According to DFT (PBEsol), a neutral fluorine vacancy in iron difluoride (Pa-3) (simulation box of 24 atoms) has a net spin magnetic moment per cell of 31 μ_B and a maximum local spin moment of 3.496 μ_B.
According to DFT-LDA, a neutral lead antisite on the bromine site (site 2 of 2) in Na2PbMnBr6 (sodium lead manganese bromide) (R3) (simulation box of 30 atoms) has a net spin magnetic moment per cell of 15.97 μ_B and a maximum local spin moment of 4.753 μ_B.
At the r2SCAN meta-GGA level, a cobalt substitutional on silicon (site 3 of 4) in ordered Ge0.25Si0.75 (P-4m2) (1/24 substitution) shows a net spin magnetic moment per cell of 1 μ_B and a maximum local spin moment of 0.991 μ_B.
At the r2SCAN meta-GGA level, a neutral chromium vacancy (4-fold site) in KCr3O8 (potassium chromium oxide) (P-1) (simulation box of 36 atoms) shows a net spin magnetic moment per cell of 5 μ_B and a maximum local spin moment of 2.383 μ_B.
At the PBEsol+SOC level, C substituting for O (site 3 of 4) in CaAl2O4 (P21/m) (12.5% C) shows a net spin magnetic moment per cell of 2 μ_B, a maximum local spin moment of 0.740 μ_B and a largest single-atom μ_orb (magnitude) of 0.000 μ_B.
According to DFT-LDA, Co substituting for Al in Mg3GaAlN4 (Cc) (1 in 4) has a net spin magnetic moment per cell of 4 μ_B and a maximum local spin moment of 2.437 μ_B.
According to DFT-LDA, neutral interstitial lithium in CrPSe4 (P-1) (simulation box of 36 atoms) has a net spin magnetic moment per cell of 18.93 μ_B and a maximum local spin moment of 3.363 μ_B.
According to DFT (PBEsol), a neutral Li vacancy (site 1 of 2) in Li3UO4 (I4/mmm) (40-atom cell) has a net spin magnetic moment per cell of 4 μ_B and a maximum local spin moment of 0.690 μ_B.